{"compound": "c-indium(III) oxide", "system": "Mn_In, charge 0, spin 2, on the In site with 6 O at a mean 2.19 Å, about C2 symmetry, nucleus: In with 6 O at 2.13 to 2.25 Å, 3.31 Å from the atom with the most spin, mean of 2 alike", "method": "HSE06", "¹¹⁵In nuclear quadrupole coupling constant [MHz]": 108, "quadrupole asymmetry parameter": 0.89, "net spin within the atom's Voronoi cell [electrons]": 0.005, "local s-channel spin population (PAW-sphere projection) [electrons]": 0.003, "integrated p spin density inside the atomic PAW sphere [electrons]": 0.002}
{"compound": "IGZO", "space_group": "No. 10", "system": "Si_Ga-Li_Zn, Ga and Zn ordered in rows, charge +1, spin 1/2, about C1 symmetry, nucleus: In with 6 O at 2.15 to 2.25 Å, 3.11 Å from the atom with the most spin", "method": "DD-PBE0 on HSE06 geometries", "¹¹⁵In nuclear quadrupole coupling constant [MHz]": 200, "net spin within the atom's Voronoi cell [electrons]": -0.003}